Simulation summary

compound  space group  system  functional  density of electronic states g(E) within roughly 0.2 eV on either side of the Fermi level [states/eV per atom]  Fermi-surface average of vF [10⁵ m/s]
TaSiC2  P-4m2  on the lattice of TiSiC2  r²SCAN  0.503  4.246